Computed values

tetragonal YCrRh6 intermetallic (#123) | HSE06 hybrid DFT | theoretical bandgap: 0.00 eV
orthorhombic IrRuLaAsP (#44) | HSE06 hybrid DFT | theoretical bandgap: 0.00 eV